DFT results

## Ac3IrIn (Pm-3m)
r²SCAN+rVV10 results
net moment: 0.00 μB/atom

## tetragonal Zr2Rh2In (P4/mbm, no. 127)
r2SCAN meta-GGA results
net moment: 0.00 μB/atom

## orthorhombic FeBrCl (P222_1, no. 17)
r2SCAN meta-GGA results
net moment: 0.00 μB/atom

## tetragonal NiCu2Zn (P4/mmm, no. 123)
r2SCAN meta-GGA results
net moment: 0.00 μB/atom